{"formula": "tetragonal Si3Sn", "sg": "P-4m2", "xc": "DFT-r2SCAN", "computed minimum direct energy gap [eV]": 0.685}
{"formula": "NiAs-type AlP", "sg": "P63/mmc", "case": "+1% biaxial strain in the (0001) plane, other dimensions held", "xc": "DFT-PBE", "softest optical mode frequency at q = 0 (negative if unstable) [1/cm]": 171.8}
{"formula": "orthorhombic Al2Hf3N2Zr3", "sg": "Amm2", "case": "+1.2% biaxial strain in the (100) plane", "xc": "DFT-PBEsol", "maximum first-shell bond length around nitrogen [angstrom]": 2.277, "strain along the (100) plane normal [%]": -0.820}
{"formula": "trigonal C5Si4Sn", "sg": "P3m1", "case": "+2% uniaxial strain along [0001], other dimensions held", "xc": "HSE06@PBE", "computed energy gap [eV]": 1.7}